1. Li2MnN2 [Ibam], double counting: fixed, bands: r2scan, kelvin: 600: r2SCAN+DMFT at 600 K with a fixed double counting, paramagnetic paramagnetic DMFT band gap 0.0 eV, effective mass enhancement from dynamical mean-field theory 1.32, γ_DMFT per f.u. 5.8 mJ/(mol K²), largest long-lived local moment along one axis in paramagnetic DMFT 0.26 μB, largest instantaneous local magnetic moment along one axis from DMFT 1.80 μB
2. AlDy2FrO5 [R32]: r2SCAN+rVV10 formation energy -3.4 eV/atom
3. Al7LaO18V6 [R-3]: HSE formation energy -2.8 eV/atom
4. CaHgPoTe [Pmmm]: r2SCAN+rVV10 net magnetization 0.0 μ_B/atom